First-principles data

According to rev-vdW-DF2, SiH2SiH2/NbSi2(10-12) (Si-terminated) (remark: an adsorbate has partly split) has a shortest bond from adsorbate Si to surface Si of 2.36 Å, a shortest bond from adsorbate Si to surface Nb of 2.61 Å, a shortest bond from adsorbate H to surface Nb of 1.94 Å, a longest Si-H bond length within the adsorbate of 1.71 Å and a Si-Si bond length within the adsorbate of 2.77 Å.
At the rev-vdW-DF2 level, SiH3SiH on the Si-terminated (021) facet of TiSi2 in the C49 structure (axis convention a < c < b) shows a shortest bond from adsorbate Si to surface Si of 2.38 Å, a shortest bond from adsorbate Si to surface Ti of 2.73 Å, a shortest bond from adsorbate H to surface Ti of 1.86 Å, a longest Si-H bond length within the adsorbate of 1.67 Å and a Si-Si bond length within the adsorbate of 2.42 Å.
According to rev-vdW-DF2, SiICH3/Mo3Si(110) (Si-terminated) has a shortest bond from adsorbate Si to surface Si of 2.38 Å, a shortest bond from adsorbate Si to surface Mo of 2.46 Å, a shortest bond from adsorbate I to surface Mo of 2.97 Å, a C-H bond length within the adsorbate of 1.10 Å, a C-Si bond length within the adsorbate of 1.89 Å and a Si-I bond length within the adsorbate of 2.67 Å.
According to rev-vdW-DF2, c-CH(SiH)CHCHCHCH adsorbed on TiSi(210) with Si termination (cell axes b < c < a) has a shortest bond from adsorbate Si to surface Si of 2.34 Å, a shortest bond from adsorbate Si to surface Ti of 2.49 Å, a shortest bond from adsorbate H to surface Ti of 2.07 Å, a Si-H bond length within the adsorbate of 1.60 Å, a Si-C bond length within the adsorbate of 1.98 Å and a longest C-C bond length within the adsorbate of 1.49 Å.
At the rev-vdW-DF2 level, SiI3N(CH3)2(ads) on the mixed Mo–Si termination of tetragonal MoSi2(110) shows a shortest bond from adsorbate Si to surface Si of 2.60 Å, a shortest bond from adsorbate I to surface Mo of 2.82 Å, a C-N bond length within the adsorbate of 1.46 Å, a N-Si bond length within the adsorbate of 1.75 Å and a longest Si-I bond length within the adsorbate of 2.94 Å.
At the rev-vdW-DF2 level, cyclo-[C(CH2CH3)(Si)CHCHCHCH] on Si-terminated NiSi2(111) shows a shortest bond from adsorbate Si to surface Si of 2.34 Å, a shortest bond from adsorbate Si to surface Ni of 2.37 Å, a shortest bond from adsorbate C to surface Si of 1.97 Å, a longest C-C bond length within the adsorbate of 1.59 Å and a C-Si bond length within the adsorbate of 1.98 Å.
At the rev-vdW-DF2 level, SiF adsorbed on the Ni/Si termination of NiSi(111) shows a shortest bond from adsorbate Si to surface Si of 2.37 Å, a shortest bond from adsorbate Si to surface Ni of 2.52 Å and a F-Si bond length within the adsorbate of 1.62 Å.
According to rev-vdW-DF2, SiBr2I/Mo5Si3(110) (Si-terminated) has a shortest bond from adsorbate Si to surface Si of 2.52 Å, a shortest bond from adsorbate Br to surface Mo of 2.64 Å, a shortest bond from adsorbate I to surface Mo of 2.81 Å, a longest Br-Si bond length within the adsorbate of 2.71 Å and a Si-I bond length within the adsorbate of 2.90 Å.
At the r2SCAN+rVV10 level, SiH3 adsorbed on bare CoSi2(111), ending in a Si-Co-Si trilayer (coverage 0.91 per nm², intact) shows a shortest bond from adsorbate Si to surface Si of 2.45 Å, a shortest bond from adsorbate Si to surface Co of 2.22 Å, a shortest bond from adsorbate H to surface Si of 1.66 Å and a largest change in Si-H bond length on adsorption of 0.223 Å.
According to rev-vdW-DF2, adsorbed SiF on Si-terminated tetragonal WSi2(112) (remark: the surface itself rearranges) has a shortest bond from adsorbate Si to surface Si of 2.36 Å, a shortest bond from adsorbate Si to surface W of 2.62 Å and a F-Si bond length within the adsorbate of 1.62 Å.
According to rev-vdW-DF2, SiCl2I adsorbed on Si-terminated ZrSi2(021) (axes c < a < b) has a shortest bond from adsorbate Si to surface Si of 2.31 Å, a shortest bond from adsorbate I to surface Zr of 3.31 Å, a longest Cl-Si bond length within the adsorbate of 2.08 Å and a Si-I bond length within the adsorbate of 2.55 Å.
According to rev-vdW-DF2, SiH3SiH2 adsorbed on Rh(111) with an Si precoverage of 9.9 nm⁻² (1.01 nm² cell) has a shortest bond from adsorbate Si to surface Si of 2.35 Å, a longest Si-H bond length within the adsorbate of 1.50 Å and a Si-Si bond length within the adsorbate of 2.36 Å.
At the rev-vdW-DF2 level, SiH2/HfSi(210) (Si termination, lattice parameters b < c < a) shows a shortest bond from adsorbate Si to surface Si of 2.42 Å, a shortest bond from adsorbate Si to surface Hf of 2.65 Å, a shortest bond from adsorbate H to surface Hf of 2.09 Å and a longest Si-H bond length within the adsorbate of 1.61 Å.